Calculated properties

splitting of surface-bound TaF5 into adsorbed TaF4 and one fluorine adatom on the aluminum-terminated (110) face of Al3Ta precovered with 17.2 hydrogen atoms per square nanometer, 1.4 nm² cell; r2SCAN+rVV10//rev-vdW-DF2 (remark: the same calculation in rev-vdW-DF2 missed its lab check on clean surfaces' barriers; the surface itself rearranges; the search may have missed a lower arrangement of the layer; may include a further rebuilding of the surface; any barrier to entering the layer is left out); apparent activation energy relative to the gas-phase reactant -0.97 eV
MoF6* → MoF5* + F* on Si-terminated tetragonal MoSi2(112) with 7.3 F/nm² preadsorbed, 1.24 nm² cell; optB88-vdW//rev-vdW-DF2 (remark: the same calculation in rev-vdW-DF2 missed its lab check on clean surfaces' barriers; the surface itself rearranges; the layer rearranges into a higher form than its reference, and a lower one may exist; may include a further rebuilding of the surface; any barrier to entering the layer is left out; the saddle is mainly another motion than the bond's breaking); apparent activation energy relative to the gas-phase reactant -0.85 eV
surface reaction SiH2Cl2* → SiHCl2* + H* on silicon-terminated tetragonal WSi2(112) precovered with 9.6 CO/nm², 1.24 nm² cell; rev-vdW-DF2 (remark: this method missed its lab check on clean surfaces' barriers; the layer has a lower arrangement that the search missed; the surface itself rearranges; counts from the reactant's rearranged layer; the top may be too high, as its layer is in a higher form than the reactant's; the search may have missed a lower arrangement of the layer; may include a further rebuilding of the surface; the layer is metastable; only an estimate, as no saddle converged); apparent activation energy relative to the gas-phase reactant 1.27 eV
*N2H4 → *NH2NH + *H on Ru(10-15) predosed with oxygen to 8.9 atoms nm⁻², 1.35 nm² cell; r2SCAN+rVV10//rev-vdW-DF2 (remark: the same calculation in rev-vdW-DF2 missed its lab check on clean surfaces' barriers; the layer rearranges into a higher form than its reference, and a lower one may exist; the search may have missed a lower arrangement of the layer; any barrier to entering the layer is left out); apparent activation energy relative to the gas-phase reactant -0.96 eV
the reaction Rh(acac)(cod)* → Rh(CH3C(O)CHC(CH2)O)(cod)* + H* on Rh(111) precovered with 11.4 Al per nm², 1.57 nm² cell, acac: acetylacetonate, cod: 1,5-cyclooctadiene; RPBE//rev-vdW-DF2 (remark: the layer has a lower arrangement that the search missed; the surface itself rearranges; the search may have missed a lower arrangement of the layer); apparent activation energy relative to the gas-phase reactant -0.35 eV
dissociation of adsorbed BI3 into adsorbed BI2 and I on Mo(321); optB88-vdW//rev-vdW-DF2 (remark: the same calculation in rev-vdW-DF2 missed its lab check; the saddle is mainly another motion than the bond's breaking; a reactant or product has no intact minimum; further bonds break past the saddle); apparent activation energy relative to the gas-phase reactant -2.13 eV
reaction Si3H8* → SiH3SiH2* + SiH3* on Si-terminated IrSi(011) (axes b < a < c) precovered with 5.1 F per nm², 1.57 nm² cell; RPBE//rev-vdW-DF2 (remark: the surface itself rearranges; any barrier to entering the layer is left out; only an estimate, as no saddle converged; further bonds break past the saddle); apparent activation energy relative to the gas-phase reactant 0.84 eV
reaction AlH3(N(CH3)3)* → AlH2(N(CH3)3)* + H* on Al/Ir-terminated IrAl(110) precovered with 15.6 Ir per nm², 1.02 nm² cell; optB88-vdW//rev-vdW-DF2 (remark: the same calculation in rev-vdW-DF2 missed its lab check on clean surfaces' barriers); apparent activation energy relative to the gas-phase reactant -3.78 eV